r2SCAN meta-GGA predicts that Ba<sub>6</sub>NiAu [P-31c] (+1.5% [1-100]/[0001] shear strain) has a mean distance to the closest neighbouring atom of 3.136 Å, a shortest Ni nearest-neighbour distance of 3.102 Å and a maximum distance from Ni to its first-shell neighbors of 3.134 Å.
GGA-PBEsol predicts that HfFe5 [F-43m] (+2% biaxial strain in the (001) plane, other dimensions held) has a mean distance to the closest neighbouring atom of 2.510 Å, a shortest Hf nearest-neighbour distance of 2.789 Å and a maximum distance from Hf to its first-shell neighbors of 2.935 Å.
GGA-PBEsol gives Pt<sub>3</sub>Ag<sub>2</sub>Cu<sub>2</sub> [C2/m] (in the unit cell of Co<sub>3</sub>Ag<sub>2</sub>Cu<sub>2</sub>) a mean distance to the closest neighbouring atom of 2.533 Å and a mean distance d<sub>avg</sub> of the 12 nearest atoms from the Pt site of 2.621 Å.
r2SCAN meta-GGA gives InAgTeSe [P2/m] (in the unit cell of YAgTeSe) a mean distance to the closest neighbouring atom of 2.830 Å and a mean distance d<sub>avg</sub> of the 8 nearest atoms from the In site of 3.081 Å.
GGA-PBEsol predicts that BeCd3S2Se2 [R3m] (on the lattice of BeZn3S2Se2) has a mean distance to the closest neighbouring atom of 2.259 Å and a mean distance d<sub>avg</sub> of the 4 nearest atoms from the Cd site of 2.395 Å.
GGA-PBEsol predicts that BiTiO3 [P63/mmc] (on the lattice of GdTiO3) has a mean distance to the closest neighbouring atom of 2.005 Å and a mean distance d<sub>avg</sub> of the 6 nearest atoms from the Bi site of 2.307 Å.
HSE06 hybrid DFT gives KTlMnSnI6 [R3] (on the lattice of TlAgMnSnI6) a mean distance to the closest neighbouring atom of 3.005 Å and a mean distance d<sub>avg</sub> of the 6 nearest atoms from the K site of 3.482 Å.
GGA-PBEsol predicts that MnFe<sub>5</sub>Ga<sub>4</sub> [P4/mmm] (+3.38% [100]/[001] shear strain) has a mean distance to the closest neighbouring atom of 2.434 Å and a shortest Fe nearest-neighbour distance of 2.387 Å.
r2SCAN meta-GGA gives PdPt2NiGe2 [P3m1] (+3% uniaxial strain along [1-100], other dimensions held) a mean distance to the closest neighbouring atom of 2.468 Å, a shortest Pt nearest-neighbour distance of 2.497 Å and a maximum distance from Pt to its first-shell neighbors of 3.044 Å.
r2SCAN meta-GGA predicts that BaIrO<sub>2</sub> [Cmcm] (+2% equibiaxial strain in (010), other strain components zero) has a mean distance to the closest neighbouring atom of 2.214 Å, a shortest O nearest-neighbour distance of 2.036 Å and a maximum distance from O to its first-shell neighbors of 2.036 Å.
HSE06 hybrid DFT gives AlAsSSe3 [P1] (on the lattice of AlPSSe3) a mean distance to the closest neighbouring atom of 2.265 Å and a mean distance d<sub>avg</sub> of the 4 nearest atoms from the As site of 2.287 Å.
r2SCAN meta-GGA gives Nb7Ge [I4/mmm] (+3% uniaxial strain along [110], other dimensions held) a mean distance to the closest neighbouring atom of 2.865 Å, a shortest Ge nearest-neighbour distance of 2.882 Å and a maximum distance from Ge to its first-shell neighbors of 2.882 Å.